K2CdCl2Br2 [I4/mmm] by PBEsol => calculated E_gap 2.83 eV
rhombohedral molybdenum sesquioxide [No. 167] by HSEsol+SOC => calculated E_gap 0.00 eV